Relaxed structures from a DFT study of interstitial H at the perfect 60° dislocation in Si (Fd-3m)

They can include metastable forms and reference structures, such as a clean host or a free molecule. Learned potentials proposed many of the starting structures, and made any amorphous part.

The defect in the dipole's cell (HSi576, charge +1), relaxed in r2SCAN:
577
Lattice="18.2425 -18.9558 -1.0481 21.6862 18.9558 0.6063 0 0 15.3992" pbc="T T T"
Si 23.809 -0.396 -0.183
Si 25.947 0.453 -0.191
Si 17.621 -2.762 -0.061
Si 19.825 -16.2 0.007
Si 22.11 -15.405 0.021
Si 20.043 -6.723 0.048
Si 22.252 -5.927 0.046
Si 15.472 -3.599 0.007
Si 22.082 -3.562 -0.037
Si 24.284 -2.734 -0.021
Si 15.51 -15.41 0.064
Si 15.646 -13.065 0.133
Si 22.271 -13.037 0.07
Si 24.544 -12.28 0.111
Si 17.85 -12.242 0.087
Si 17.89 -9.886 0.105
Si 24.58 -9.888 0.107
Si 20.1 -9.085 0.08
Si 13.497 -6.833 0.144
Si 26.796 -6.68 0.117
Si 15.638 -5.951 0.085
Si 28.709 -3.447 0.106
Si 11.298 -3.18 0.142
Si 13.538 -9.151 0.174
Si 26.834 -9.099 0.165
Si 29.057 -5.835 0.179
H 30.27 -2.761 0.239
Si 11.339 -9.88 0.342
Si 10.893 -0.932 0.331
Si 31.977 -2.534 0.372
Si 32.325 -0.209 0.448
Si 9.127 -6.142 0.481
Si 38.804 -0.423 0.51
Si 34.59 0.455 0.516
Si 6.912 -6.783 0.603
Si 9.143 -3.856 0.587
Si 34.982 2.779 0.729
Si 4.994 -2.746 0.754
Si 30.791 3.844 0.896
Si 33.023 6.77 0.878
Si 5.438 -0.411 0.967
Si 7.712 0.309 1.037
Si 1.153 0.413 0.972
Si 30.807 6.13 1.001
Si 8.401 2.619 1.133
Si 28.596 9.867 1.14
Si 29.054 0.902 1.151
Si 28.639 3.153 1.34
Si 10.842 3.288 1.342
Si 10.841 5.742 1.296
Si 26.438 6.816 1.336
Si 13.088 9.058 1.314
Si 26.398 9.135 1.307
Si 24.304 13.067 1.348
Si 17.677 5.91 1.433
Si 24.294 5.938 1.396
Si 13.094 6.631 1.359
Si 19.888 6.708 1.432
Si 19.838 9.071 1.401
Si 15.346 9.855 1.374
Si 22.048 9.876 1.376
Si 15.401 12.249 1.372
Si 22.099 12.235 1.394
Si 17.674 13.016 1.412
Si 24.462 15.418 1.416
Si 15.621 2.724 1.496
Si 22.305 2.749 1.544
Si 17.829 3.545 1.516
Si 24.455 3.586 1.478
Si 17.857 15.382 1.463
Si 20.137 16.188 1.475
Si 13.973 -0.458 1.675
Si 20.531 -0.413 1.726
Si 16.112 0.387 1.663
Si 22.706 0.407 1.737
Si 27.17 -0.279 1.754
Si 18.765 -15.397 1.946
Si 18.746 -3.57 1.881
Si 25.476 -3.511 1.949
Si 14.374 -2.808 1.927
Si 20.927 -2.76 1.87
Si 16.53 -16.231 1.97
Si 18.93 -13.037 2.002
Si 21.168 -12.24 1.997
Si 21.214 -9.873 2.005
Si 16.794 -9.097 2.036
Si 23.451 -9.087 2.023
Si 16.734 -6.745 2.011
Si 23.403 -6.708 1.985
Si 18.918 -5.929 1.966
Si 25.635 -5.893 2.027
Si 12.362 -3.908 2.046
Si 27.699 -2.602 2.045
Si 14.577 -12.259 2.067
Si 14.61 -9.923 2.095
Si 27.971 -9.925 2.111
Si 30.225 -6.622 2.144
Si 12.434 -6.19 2.122
Si 32.526 -5.895 2.243
Si 10.236 -9.162 2.305
Si 31.18 0.722 2.276
Si 10.228 -6.862 2.366
Si 32.729 -3.516 2.357
Si 35.055 -2.755 2.365
Si 35.525 -0.417 2.447
Si 8.125 -2.951 2.546
Si 37.792 0.388 2.458
Si 5.865 -5.963 2.551
Si 5.939 -3.637 2.648
Si 33.96 3.622 2.672
Si 10.846 -0.899 2.776
Si 31.754 2.948 2.764
Si 34.056 5.951 2.776
Si 2.195 -0.398 2.897
Si 4.482 0.405 2.936
Si 8.569 -0.67 2.958
Si 4.955 2.742 2.994
Si 29.715 6.83 2.976
Si 29.697 9.132 3.036
Si 7.301 3.463 3.06
Si 7.419 5.854 3.093
Si 27.55 6.047 3.242
Si 9.708 6.595 3.197
Si 11.962 9.897 3.22
Si 25.309 9.934 3.226
Si 12.149 2.623 3.322
Si 14.286 5.876 3.306
Si 16.521 6.689 3.345
Si 23.19 6.727 3.32
Si 16.484 9.068 3.31
Si 23.137 9.082 3.295
Si 18.723 9.856 3.326
Si 18.778 12.224 3.337
Si 25.345 12.261 3.259
Si 21.018 13.027 3.33
Si 25.555 2.801 3.42
Si 14.395 3.493 3.384
Si 21.172 3.558 3.449
Si 27.646 3.721 3.371
Si 21.006 5.916 3.364
Si 21.201 15.387 3.391
Si 23.442 16.22 3.371
Si 12.689 0.305 3.503
Si 18.99 2.747 3.463
Si 17.218 -0.425 3.631
Si 19.38 0.4 3.623
Si 23.917 -0.387 3.684
Si 26.085 0.493 3.689
Si 22.087 -3.558 3.818
Si 17.629 -2.767 3.797
Si 19.828 -16.195 3.86
Si 15.471 -15.427 3.901
Si 22.108 -15.395 3.871
Si 22.272 -13.029 3.92
Si 17.841 -12.251 3.935
Si 20.098 -9.086 3.929
Si 20.043 -6.722 3.896
Si 15.638 -5.957 3.941
Si 22.255 -5.924 3.898
Si 15.483 -3.603 3.852
Si 11.22 -2.999 3.856
Si 24.294 -2.736 3.851
Si 15.631 -13.074 3.972
Si 24.545 -12.269 3.959
Si 17.887 -9.891 3.954
Si 24.589 -9.877 3.956
Si 26.845 -9.079 4.015
Si 13.51 -6.872 4.049
Si 26.83 -6.655 3.97
Si 29.081 -5.768 4.035
Si 29.078 -3.323 3.979
Si 13.543 -9.182 4.054
Si 11.336 -9.901 4.198
Si 31.508 -2.627 4.195
Si 32.075 -0.295 4.21
Si 9.136 -6.097 4.318
Si 34.416 0.417 4.329
Si 6.923 -6.756 4.445
Si 9.136 -3.798 4.41
Si 38.82 -0.428 4.37
Si 5.019 -2.748 4.621
Si 34.928 2.742 4.562
Si 33.015 6.747 4.738
Si 1.145 0.42 4.818
Si 30.801 3.79 4.774
Si 5.539 -0.424 4.858
Si 30.801 6.088 4.863
Si 7.882 0.288 4.975
Si 8.434 2.624 4.994
Si 28.599 9.891 4.984
Si 26.425 6.857 5.132
Si 26.394 9.168 5.127
Si 10.857 3.296 5.2
Si 10.847 5.746 5.151
Si 24.296 5.944 5.24
Si 13.097 6.634 5.211
Si 13.089 9.059 5.167
Si 15.346 9.854 5.227
Si 22.049 9.876 5.228
Si 15.396 12.246 5.229
Si 22.1 12.237 5.247
Si 24.31 13.062 5.21
Si 15.61 2.724 5.343
Si 28.717 2.986 5.326
Si 24.446 3.589 5.332
Si 17.673 5.907 5.285
Si 19.886 6.705 5.285
Si 19.838 9.07 5.254
Si 17.671 13.013 5.264
Si 17.869 15.378 5.334
Si 24.478 15.417 5.281
Si 20.143 16.186 5.33
Si 22.299 2.755 5.387
Si 17.825 3.54 5.367
Si 13.841 -0.503 5.497
Si 16.007 0.376 5.498
Si 20.545 -0.414 5.557
Si 22.708 0.412 5.552
Si 18.751 -3.573 5.735
Si 20.932 -2.761 5.722
Si 27.246 -0.316 5.679
Si 16.509 -16.231 5.811
Si 18.752 -15.402 5.793
Si 21.165 -12.242 5.847
Si 23.41 -6.707 5.835
Si 18.925 -5.931 5.817
Si 12.289 -3.739 5.809
Si 25.535 -3.509 5.793
Si 14.374 -2.811 5.763
Si 18.924 -13.041 5.851
Si 14.594 -12.274 5.923
Si 21.214 -9.874 5.855
Si 16.799 -9.096 5.887
Si 23.453 -9.087 5.873
Si 16.742 -6.742 5.862
Si 12.385 -6.063 5.938
Si 25.644 -5.892 5.874
Si 27.783 -2.635 5.856
Si 14.628 -9.949 5.955
Si 27.973 -9.919 5.96
Si 30.228 -6.616 5.986
Si 10.238 -9.143 6.146
Si 32.516 -5.871 6.09
Si 32.641 -3.48 6.127
Si 10.22 -6.841 6.205
Si 34.991 -2.752 6.191
Si 35.47 -0.416 6.249
Si 31.371 0.658 6.224
Si 37.758 0.388 6.285
Si 5.883 -5.959 6.407
Si 8.188 -2.951 6.419
Si 29.092 0.884 6.404
Si 5.985 -3.629 6.512
Si 34.001 3.626 6.535
Si 31.815 2.94 6.636
Si 34.073 5.952 6.631
Si 2.176 -0.394 6.729
Si 4.444 0.417 6.746
Si 4.955 2.748 6.836
Si 29.707 6.851 6.816
Si 8.771 -0.727 6.915
Si 7.301 3.479 6.901
Si 7.419 5.865 6.938
Si 29.7 9.151 6.877
Si 9.708 6.603 7.046
Si 27.573 3.894 7.135
Si 27.502 6.176 7.059
Si 23.143 9.084 7.146
Si 11.961 9.904 7.07
Si 25.327 9.909 7.086
Si 25.364 12.246 7.115
Si 12.151 2.592 7.181
Si 14.391 3.483 7.238
Si 14.282 5.868 7.158
Si 21.014 5.915 7.215
Si 16.516 6.685 7.196
Si 23.198 6.731 7.17
Si 16.481 9.065 7.161
Si 18.719 9.854 7.177
Si 18.773 12.222 7.188
Si 21.012 13.024 7.181
Si 21.195 15.384 7.244
Si 23.429 16.224 7.215
Si 18.993 2.747 7.312
Si 25.56 2.796 7.256
Si 21.177 3.555 7.302
Si 17.216 -0.42 7.446
Si 12.752 0.279 7.426
Si 23.819 -0.4 7.517
Si 19.391 0.4 7.452
Si 25.958 0.445 7.507
Si 17.617 -2.762 7.638
Si 19.824 -16.2 7.707
Si 22.11 -15.403 7.721
Si 20.044 -6.724 7.748
Si 22.255 -5.926 7.746
Si 15.47 -3.599 7.706
Si 22.101 -3.561 7.664
Si 24.309 -2.737 7.681
Si 15.484 -15.43 7.764
Si 15.636 -13.08 7.833
Si 22.273 -13.034 7.77
Si 24.548 -12.272 7.811
Si 17.842 -12.25 7.786
Si 17.888 -9.891 7.805
Si 24.592 -9.877 7.807
Si 20.099 -9.087 7.78
Si 13.497 -6.833 7.844
Si 26.839 -6.65 7.819
Si 15.637 -5.951 7.785
Si 29.095 -3.305 7.836
Si 11.298 -3.179 7.842
Si 13.538 -9.15 7.873
Si 26.848 -9.076 7.865
Si 29.092 -5.758 7.884
Si 11.339 -9.879 8.041
Si 10.893 -0.931 8.031
Si 31.537 -2.629 8.051
Si 32.233 -0.322 8.143
Si 9.127 -6.141 8.181
Si 38.801 -0.424 8.209
Si 34.508 0.401 8.214
Si 6.913 -6.783 8.303
Si 9.143 -3.856 8.286
Si 34.951 2.736 8.427
Si 4.997 -2.746 8.454
Si 30.793 3.845 8.595
Si 33.024 6.771 8.578
Si 5.44 -0.411 8.667
Si 7.713 0.31 8.737
Si 1.151 0.413 8.671
Si 30.809 6.13 8.7
Si 29.045 0.916 8.849
Si 8.402 2.619 8.832
Si 28.596 9.867 8.84
Si 28.639 3.164 9.039
Si 10.842 3.288 9.041
Si 10.842 5.742 8.995
Si 26.438 6.817 9.038
Si 13.087 9.059 9.013
Si 26.398 9.135 9.008
Si 24.304 13.066 9.048
Si 17.677 5.911 9.133
Si 24.295 5.937 9.095
Si 13.094 6.632 9.059
Si 19.888 6.708 9.132
Si 19.838 9.071 9.101
Si 15.343 9.861 9.074
Si 22.048 9.876 9.076
Si 22.099 12.235 9.094
Si 15.391 12.256 9.071
Si 17.665 13.02 9.112
Si 24.466 15.417 9.116
Si 15.621 2.725 9.195
Si 22.307 2.749 9.242
Si 17.828 3.545 9.215
Si 24.457 3.585 9.174
Si 17.834 15.388 9.162
Si 20.122 16.189 9.174
Si 13.973 -0.458 9.374
Si 20.532 -0.413 9.424
Si 16.111 0.388 9.362
Si 22.708 0.407 9.431
Si 27.183 -0.29 9.454
Si 18.76 -15.399 9.643
Si 18.744 -3.57 9.576
Si 25.536 -3.5 9.637
Si 14.372 -2.808 9.626
Si 20.926 -2.762 9.561
Si 16.523 -16.236 9.666
Si 18.929 -13.039 9.7
Si 21.168 -12.239 9.695
Si 21.217 -9.872 9.704
Si 16.793 -9.098 9.734
Si 23.455 -9.083 9.721
Si 16.733 -6.746 9.709
Si 23.414 -6.703 9.681
Si 18.916 -5.93 9.663
Si 25.647 -5.885 9.717
Si 12.361 -3.908 9.746
Si 27.779 -2.605 9.693
Si 14.575 -12.261 9.765
Si 14.609 -9.925 9.794
Si 27.973 -9.924 9.808
Si 30.228 -6.623 9.831
Si 12.434 -6.19 9.822
Si 32.517 -5.881 9.944
Si 10.235 -9.162 10.004
Si 32.639 -3.494 9.983
Si 34.991 -2.758 10.047
Si 31.17 0.716 9.961
Si 10.228 -6.862 10.066
Si 35.507 -0.428 10.132
Si 8.126 -2.951 10.246
Si 37.777 0.383 10.151
Si 5.865 -5.963 10.251
Si 5.941 -3.638 10.348
Si 33.956 3.617 10.368
Si 10.847 -0.899 10.476
Si 31.753 2.939 10.461
Si 34.055 5.947 10.474
Si 2.197 -0.398 10.594
Si 4.484 0.405 10.634
Si 8.569 -0.67 10.658
Si 4.956 2.742 10.692
Si 29.715 6.829 10.675
Si 29.697 9.132 10.736
Si 7.301 3.464 10.759
Si 7.42 5.855 10.792
Si 27.55 6.047 10.944
Si 9.708 6.596 10.896
Si 11.961 9.899 10.919
Si 25.309 9.934 10.926
Si 12.149 2.623 11.022
Si 14.286 5.875 11.005
Si 16.52 6.69 11.044
Si 23.19 6.727 11.019
Si 16.483 9.07 11.007
Si 23.137 9.081 10.994
Si 18.722 9.857 11.025
Si 18.775 12.226 11.033
Si 25.346 12.26 10.959
Si 21.016 13.027 11.029
Si 25.555 2.801 11.117
Si 14.395 3.493 11.084
Si 21.172 3.558 11.147
Si 27.646 3.721 11.072
Si 21.006 5.916 11.063
Si 21.201 15.387 11.082
Si 23.442 16.22 11.067
Si 12.689 0.305 11.203
Si 18.99 2.747 11.161
Si 17.217 -0.425 11.329
Si 19.379 0.4 11.32
Si 23.914 -0.387 11.379
Si 26.081 0.492 11.377
Si 22.082 -3.559 11.505
Si 17.628 -2.768 11.493
Si 24.288 -2.738 11.512
Si 19.828 -16.196 11.556
Si 15.47 -15.429 11.598
Si 22.108 -15.395 11.568
Si 22.272 -13.03 11.618
Si 17.84 -12.252 11.633
Si 20.097 -9.087 11.626
Si 20.042 -6.723 11.592
Si 15.637 -5.957 11.64
Si 22.252 -5.925 11.589
Si 15.483 -3.603 11.551
Si 11.221 -2.999 11.556
Si 15.63 -13.075 11.67
Si 24.545 -12.269 11.657
Si 17.886 -9.891 11.652
Si 24.589 -9.878 11.654
Si 26.845 -9.08 11.712
Si 13.51 -6.873 11.748
Si 26.83 -6.656 11.663
Si 29.081 -5.769 11.723
Si 29.074 -3.322 11.675
Si 13.542 -9.183 11.752
Si 11.335 -9.904 11.896
Si 31.503 -2.625 11.888
Si 32.07 -0.294 11.9
Si 9.136 -6.096 12.018
Si 34.414 0.415 12.019
Si 6.923 -6.756 12.145
Si 9.136 -3.798 12.111
Si 38.819 -0.429 12.058
Si 5.019 -2.748 12.32
Si 34.927 2.741 12.259
Si 33.013 6.744 12.435
Si 1.144 0.42 12.513
Si 30.799 3.785 12.469
Si 5.539 -0.423 12.557
Si 30.799 6.084 12.562
Si 7.882 0.288 12.675
Si 8.434 2.624 12.693
Si 28.599 9.891 12.684
Si 10.847 5.745 12.849
Si 26.425 6.856 12.833
Si 26.394 9.167 12.828
Si 10.857 3.296 12.9
Si 24.295 5.945 12.94
Si 13.098 6.633 12.91
Si 13.089 9.058 12.862
Si 15.345 9.855 12.924
Si 22.049 9.876 12.927
Si 15.395 12.248 12.92
Si 22.1 12.237 12.945
Si 24.31 13.063 12.909
Si 15.61 2.724 13.042
Si 28.717 2.974 13.026
Si 24.444 3.59 13.029
Si 17.673 5.907 12.984
Si 19.886 6.705 12.984
Si 19.837 9.07 12.952
Si 17.67 13.013 12.962
Si 17.863 15.379 12.995
Si 24.477 15.417 12.979
Si 20.139 16.186 13.018
Si 22.297 2.755 13.085
Si 17.825 3.539 13.066
Si 13.841 -0.503 13.197
Si 16.007 0.376 13.198
Si 22.704 0.412 13.247
Si 20.542 -0.414 13.255
Si 18.75 -3.574 13.431
Si 20.93 -2.761 13.414
Si 27.225 -0.306 13.377
Si 16.515 -16.227 13.506
Si 18.757 -15.401 13.49
Si 18.925 -13.041 13.549
Si 21.164 -12.244 13.546
Si 23.396 -6.716 13.53
Si 18.925 -5.931 13.515
Si 12.29 -3.739 13.509
Si 25.46 -3.526 13.47
Si 14.376 -2.812 13.463
Si 27.683 -2.643 13.487
Si 14.594 -12.274 13.621
Si 21.21 -9.877 13.554
Si 16.799 -9.096 13.585
Si 23.448 -9.094 13.57
Si 16.742 -6.742 13.56
Si 12.386 -6.064 13.637
Si 25.627 -5.905 13.561
Si 14.627 -9.949 13.654
Si 27.972 -9.921 13.657
Si 30.227 -6.618 13.669
Si 10.238 -9.145 13.845
Si 32.524 -5.884 13.793
Si 32.712 -3.497 13.765
Si 10.22 -6.842 13.905
Si 35.044 -2.749 13.88
Si 35.486 -0.406 13.936
Si 31.376 0.661 13.913
Si 37.772 0.39 13.979
Si 5.882 -5.958 14.107
Si 8.187 -2.95 14.119
Si 29.095 0.866 14.105
Si 5.984 -3.628 14.211
Si 34.003 3.628 14.232
Si 31.813 2.945 14.335
Si 34.072 5.953 14.328
Si 2.174 -0.394 14.426
Si 4.442 0.417 14.445
Si 4.954 2.747 14.534
Si 29.706 6.85 14.514
Si 8.771 -0.727 14.615
Si 7.301 3.478 14.599
Si 7.418 5.864 14.637
Si 29.7 9.15 14.576
Si 9.708 6.601 14.745
Si 27.575 3.886 14.836
Si 27.503 6.17 14.759
Si 23.142 9.084 14.845
Si 11.963 9.9 14.768
Si 25.326 9.91 14.786
Si 25.363 12.247 14.814
Si 12.151 2.592 14.88
Si 14.392 3.482 14.937
Si 14.283 5.868 14.857
Si 21.014 5.915 14.914
Si 16.517 6.684 14.895
Si 23.198 6.731 14.87
Si 16.482 9.064 14.857
Si 18.719 9.854 14.875
Si 18.775 12.221 14.884
Si 21.013 13.024 14.879
Si 21.192 15.384 14.935
Si 23.426 16.224 14.911
Si 18.993 2.747 15.012
Si 25.555 2.802 14.956
Si 21.177 3.555 15.001
Si 17.215 -0.42 15.146
Si 12.752 0.278 15.126
Si 19.391 0.399 15.152
